Calculated properties

At the r²SCAN level, delafossite CuRhO2 (R-3m) shows a phonon thermal conductivity κph in the direction where it is highest, from the Boltzmann equation with r2SCAN at 300 K of 77.95 W m⁻¹ K⁻¹.